When Ca3SO6 (R-3) is calculated with WC, the bulk modulus B is 141 GPa.
When Ga2CuAgO4 (P-6m2) is calculated with DFT-r2SCAN, the bulk modulus B is 169 GPa.